Simulation summary

At the HSE06 hybrid DFT level, CaNi₂O₃(O₂) (Pmmn) shows a calculated smallest direct gap of 1.86 eV.
According to r2SCAN meta-GGA, Ca₃Pt₇Si₄ (C2/m) has a hyperbolic bandwidth of 0.00 eV and an average interband contribution to Im(ε) in the 800–2500 nm range of 35.
At the r2SCAN meta-GGA level, Ba2YRuO6 (Fm-3m) shows a pressure coefficient of the band gap dE_g/dP of -9.1 meV/GPa, a calculated slope of E_g versus the natural logarithm of volume of 1.36 eV, a calculated dE_g^dir/d ln V of 1.15 eV, a logarithmic derivative of the magnetic moment with respect to volume of 0.15 and a K of 149 GPa.
According to r2SCAN+rVV10 shifted to the HSE06 gap, Na2NdAcTe4 (P2/m) has a n_∞ of 2.56, a clamped-ion dielectric permittivity ε(∞) of 6.57, a 589 nm refractive index of 2.89, a Δn(λ → ∞) of 0.128, a birefringence Δn at 589 nm of 0.220 and a photon energy hν at the 1 per micron onset of direct absorption of 2.68 eV.
At the r2SCAN+rVV10 level, HgIn₄I₂Cl₂ (C2/m) shows an energy separation ΔE to the next valence band of 1.27 eV.
At the r2SCAN+rVV10 level, Ag₂ZnI₄ (Pmn2₁) shows a C44 of 5.9 GPa, a C55 of 5.7 GPa and a C66 of 5.2 GPa.
According to r2SCAN+rVV10, C₆H₈Mn₃O₁₀P₂ (P2₁/c) has a P 3p PDOS per atom integrated over occupied states of 1.1, a barycentre of the filled part of the P 3p band referenced to the valence band edge E_v of -7.35 eV, an O 2p PDOS per atom integrated over occupied states of 5.0 and a barycentre of the filled part of the O 2p band referenced to the valence band edge E_v of -5.27 eV.
According to r2SCAN meta-GGA, Zr₃Pd₂ (P4/mbm) has a wavelength of the dip in R(λ) of 410 nm and a reflectivity at the dip of 40 %.
At the r2SCAN meta-GGA level, Ca₂Au₃Zn (Cm) shows a bulk modulus B of 71 GPa.
At the r2SCAN meta-GGA level, La₂Rh₃Al₅ (Ibam) shows a small-sphere absorption in water over the 400–700 nm range of 17 μm²/μm³ and a small-sphere absorption in water over the 700–1350 nm range of 6.0 μm²/μm³.
According to r2SCAN meta-GGA, LaZrTaIr₂ (I4̄m2) has a Drude plasma frequency of 4.05 eV, a root-mean-square Fermi velocity of 5.05 ×10⁵ m/s, a ρλ of 15.5 ×10⁻¹⁶ Ω m², a ħω_p,min of 2.86 eV, a maximum plasma frequency of 4.53 eV and a ρλ product along the best axis of 12.6 ×10⁻¹⁶ Ω m².
According to r2SCAN meta-GGA, Ta₃Fe₈Al (P3m1) has an EFG V_zz (Al) of -0.04 ×10²¹ V/m², a quadrupole asymmetry parameter for aluminum of 0.00, an abs(C_Q) for Al of 0.159 MHz and a highest pure quadrupole resonance frequency of aluminum of 0.048 MHz.
At the r2SCAN meta-GGA level, SrYbH₂Cl₂ (P4mm) shows a m_e* of 0.57 m0.
At the r2SCAN meta-GGA level, YRu₂Ga₂B (P4/mmm) shows an EFG V_zz (Y) of -7.45 ×10²¹ V/m², a quadrupole asymmetry parameter for yttrium of 0.00, an EFG V_zz (Ru) of -6.81 ×10²¹ V/m², a quadrupole asymmetry parameter for ruthenium of 0.42, an abs(C_Q) for Ru of 75.8 MHz and a highest pure quadrupole resonance frequency of ruthenium of 22.0 MHz.
At the r2SCAN shifted to the HSE06 gap level, Na₂OsCdH₆ (P3̄m1) shows a n_∞ of 1.92, a clamped-ion dielectric permittivity ε(∞) of 3.71, a 589 nm refractive index of 1.98, a Δn(λ → ∞) of 0.317, a birefringence Δn at 589 nm of 0.368 and a constringence of 21.
At the r2SCAN+rVV10 level, Ba₅BiAs₂ (I4/mcm) shows a saturation magnetisation μ_0M_s of 0.037 T and a degree of spin polarisation at the Fermi energy of 92 %.